| compound | symmetry | theory | formation energy per atom [eV per atom] |
|---|---|---|---|
| orthorhombic Pr2Ni3Ge5 | Ibam | DFT-r2SCAN | -0.67 |